Calculated properties

Ba<sub>2</sub>CdZnO<sub>2</sub>S<sub>2</sub> (#156), neutral vacancy on the S sublattice (next to 3 Zn), 32-atom supercell / HSE06 / theoretical largest spacing between adjacent energy levels near the Fermi level 2.223 eV / theoretical highest occupied to lowest unoccupied eigenvalue gap 2.223 eV
Sr2FeNbO6 (Fm-3m), Zn substituting for Fe, 1 in 4 / M06-SX (remark: not the ground state) / theoretical largest spacing between adjacent energy levels near the Fermi level 2.746 eV / theoretical highest occupied to lowest unoccupied eigenvalue gap 0.000 eV / total magnetic moment per cell 14 Bohr magnetons / maximum site-projected spin moment 4.192 Bohr magnetons [experiment: undoped Sr2FeNbO6 (cubic double perovskite, Fm-3m): band gap 2.06 eV]
MgZrCo2 (Fm-3m), (110) surface, 6.5 Å film / r2SCAN+rVV10 / DOS within ~0.2 eV of E<sub>F</sub> 0.875 states/eV per atom
Sr<sub>2</sub>GdO<sub>4</sub> (#55) / PBEsol / E<sub>form</sub> -2.8 eV atom⁻¹
Sr<sub>2</sub>CaMg<sub>3</sub>, film with its surfaces parallel to the (110) planes, ≈9-Å-thick layer with the outermost Ca substituted by Na, indices in the ordered crystal's lattice basis / EV93 / electron work function 2.6 eV
Al6BP7 (R3m), neutral P vacancy (site 6 of 7), 42-atom cell / r²SCAN / total magnetic moment per cell 1 Bohr magnetons
WFe<sub>4</sub>Zn (#216), neutral Fe antisite on the Zn site, 24-atom supercell / AM05 / DOS within ~0.4 eV of E<sub>F</sub> 0.949 states/eV per atom / spin polarization around the Fermi energy -11.57 % / total magnetic moment per cell 27.95 Bohr magnetons / maximum site-projected spin moment 2.580 Bohr magnetons
Ti<sub>3</sub>ZnAl (#63) / PBEsol (remark: without LO-TO splitting) / highest Γ-point phonon frequency 333 1/cm
MgLa<sub>9</sub>Sn<sub>2</sub> (#123), neutral La self-interstitial, 24-atom supercell / r²SCAN / DOS within ~0.4 eV of E<sub>F</sub> 1.094 states/eV per atom
Hg<sub>3</sub>Zn<sub>3</sub>SeTe<sub>5</sub> (#6), Au dopant on a Hg site (site 3 of 3), 1 of 6 replaced / PBEsol (remark: doubtful: the moment doesn't fit the electron count, so bands are partly filled on this k-mesh) / total magnetic moment per cell 0.505 Bohr magnetons / maximum site-projected spin moment 0.063 Bohr magnetons
ZrTi4N2 (R-3m), neutral Zr-on-Ti antisite (site 1 of 2), 28-atom cell / r²SCAN / DOS within ~0.4 eV of E<sub>F</sub> 0.841 states/eV per atom
Sn2Ge3Si7 (Pm), neutral Si vacancy (site 1 of 7), 24-atom cell / PBEsol / theoretical highest occupied to lowest unoccupied eigenvalue gap 0.000 eV
KAgF6 (R-3m), (11-20) surface, 11.5 Å film / mBEEF (remark: doubtful: it includes the strain energy of another functional's geometry) / surface formation energy 0.2 J/m²
β-molybdenum digermanide (#139), Cd dopant on a Ge site, 1 of 18 replaced / PBEsol / energy of substitution 1.6 eV
Mo<sub>3</sub>N<sub>2</sub> (#167) / HSE06 / DOS within ~0.2 eV of E<sub>F</sub> 0.449 states/eV per atom
Hf<sub>3</sub>PAs (#63) / r2SCAN+D3(BJ)+SOC / theoretical bandgap energy 0.0 eV